Formula  Symmetry  System  Method  Result
Ce6 Mg1 N8  Fm3̄m, No. 225  -  hybrid DFT (HSE06)  calculated band gap 0.0 eV
Al14 Ca11 O32  C2, No. 5  -  DFT (r2SCAN)  shear modulus 51 GPa; Young's modulus 130 GPa
MgBe3Te4  Pmc21  -  r2SCAN+rVV10  bulk modulus 54 GPa
Ca2 P3 Pd7 Zn1  I4̄m2, No. 119  (001) surface plane  DFT (r2SCAN)  surface energy 1.2 J/m2
stishovite (SiO2)  P42/mnm  interstitial H  DFT (r2SCAN)  binding energy of one added H atom -4.94 eV; volume that one added H atom takes up 3.4 Å³; change of the cell's net moment with one H atom added 1 μB
Au3 Cs2 Cu3 S4  P1̄, No. 2  -  r2SCAN+rVV10  formation energy -0.6 eV/atom
Fe1 Mg2 N6 Ti3  C2/m, No. 12  (301̄) surface plane, slab: large  RPBE  adsorption energy of H by RPBE -0.48 eV; adsorption energy of OH by RPBE 0.07 eV; adsorption energy of H less that of OH by RPBE -0.54 eV
actinium phosphide  Fm3̄m, No. 225  (100) surface plane  r2SCAN+rVV10  ionization potential 3.7 eV
Ni1 P1 Se1  Pbca, No. 61  (001) surface plane  DFT (r2SCAN)  work function 4.9 eV
Ag1 Cd2 Ga1 O4  I4̄2m, No. 121  -  DFT (r2SCAN)  density 6.53 g/cm³; energy above competing phases 81 meV/atom; cohesive energy 3.64 eV/atom
Ga16 O40 Rh1 Sb1 Sn6  P1, No. 1  start: r²SCAN  GW (G0W0@r2SCAN)  calculated band gap 2.0 eV
Sb1 Si1 Zr1  I4/mmm, No. 139  -  DFT (r2SCAN)  density 6.54 g/cm³; energy above competing phases 70 meV/atom; cohesive energy 4.89 eV/atom; states at Fermi level 0.38 per eV per atom